Simulation summary

La2AgCu (P4/mmm), (110) surface, 13.1 Å film
functional: GGA-PBEsol
density of electronic states g(E) within roughly 0.2 eV on either side of the Fermi level: 1.075 states/eV per atom

tetragonal RuSrGe3 (No. 107), copper at the ruthenium position (CuRu), on 1 of 5 sublattice sites
functional: SevenNet-l3i5 (machine-learned potential)
substitution energy: 0.34 eV

cubic ZrMg2O4 (No. 227)
functional: DFT-LDA
computed max. energy gap near EF: 4.459 eV
computed HOMO-LUMO energy gap ΔEHL: 4.459 eV

Na2ThAs2 (P-3m1), (10-11) surface, 6.9 Å film
functional: r²SCAN
CBM depth below vacuum: 2.38 eV

trigonal MoWSe3Te (No. 164), bismuth at the tellurium position (BiTe), on 1 of 8 sublattice sites
functional: r²SCAN+rVV10
substitution energy: 1.56 eV

monoclinic In8Si3GeO4 (No. 5)
functional: OFR2
remark: doubtful: it includes the strain energy of another functional's geometry
alloy formation enthalpy from the I-42d parent compounds In2GeO and In2SiO: 0.286 meV per atom

(010) monoclinic In3AsS3 surface (No. 8), thickness t = 8.1 Å
functional: GGA-PBEsol
CBM depth below vacuum: 4.43 eV

Au5Ag6Ga (C2/m), neutral Au vacancy (next to 6 Ag and 6 Au), 36-atom cell, from the pure elements
functional: r²SCAN+D3(BJ)
ΔEf: 0.97 eV

(010) orthorhombic GaAgSr2 surface (No. 38), thickness t = 6.8 Å
functional: r²SCAN
density of electronic states g(E) within roughly 0.2 eV on either side of the Fermi level: 0.769 states/eV per atom

orthorhombic CoSeBr (No. 59), two-dimensional structure, 2-layer
functional: DFT-LDA
density of electronic states g(E) within roughly 0.2 eV on either side of the Fermi level: 0.430 states/eV per atom
maximum local spin moment: 0.000 μ_B

(110) tetragonal Ru5ZrSc4 surface (No. 123), thickness t = 9.0 Å
functional: GGA-PBEsol
work function Φ: 4.12 eV

tetragonal Pd9Hf2Mg (No. 123), lithium at the palladium position (LiPd) (site 2 of 4), on 1 of 18 sublattice sites
functional: GGA-PBEsol
density of electronic states g(E) within roughly 0.4 eV on either side of the Fermi level: 0.404 states/eV per atom